DFT results

HfPd<sub>2</sub>Cu in No. 123 by PET-OMat-S (machine-learned potential) → lowest Γ-point phonon frequency excluding acoustic modes (imaginary reported as negative) 108.4 cm-1